Simulation summary

rev-vdW-DF2 gives the Ge_Ti defect 4.7 Å beneath the Si-terminated (111) surface of C54-TiSi2 (crystal axes a, b, c in order of increasing length) (remark: the clean surface is partly reconstructed) a height of the germanium atom over the uppermost atoms of the pristine surface of -4.91 angstrom, a Ge off-centering distance of 0.25 angstrom, a shortest d(Ge–Si) of 2.47 angstrom, a shortest d(Ge–Ti) of 2.98 angstrom, a Bader charge of the germanium atom of -0.14 e and a maximum relaxation distance of any host atom of 0.24 angstrom.
rev-vdW-DF2 predicts that one germanium atom incorporated on the platinum sublattice of PtSi at 4.0 Å below the silicon-terminated (011) face (lattice constants ordered b < a < c) has a height of the germanium atom over the uppermost atoms of the pristine surface of -3.93 angstrom, a Ge off-centering distance of 0.15 angstrom, a shortest d(Ge–Si) of 2.44 angstrom, a shortest d(Ge–Pt) of 2.74 angstrom, a Bader charge of the germanium atom of 0.06 e and a maximum relaxation distance of any host atom of 0.18 angstrom.